DFT (r2SCAN) run on interstitial H in amorphous InGaZnO4 of low density (5.53 g/cm³), mean over sites (remark: a learned potential made the glass; probably too shallow; leaves out levels buried in the valence band, so may be too shallow) finished: filled Kohn-Sham level of H relative to the conduction band minimum (charge -1) = -1.11 eV
DD-PBE0 run on H_i defect in amorphous In-Zn oxide, cation ratio In:Zn = 1:1, site-averaged value (remark: a learned potential made the glass; leaves out levels buried in the valence band, so may be too shallow; some of its traps are shallow in r2SCAN, and may ionise in a larger cell) finished: filled Kohn-Sham level of H relative to the conduction band minimum (charge -1) = -2.19 eV